Simulation summary

According to r2SCAN, 211 MAX phase V2AlC has a net magnetic moment of 0.00 μB/atom. According to r2SCAN, Ba4Sb6O19 (I41/amd) has a net magnetic moment of 0.00 μB/atom.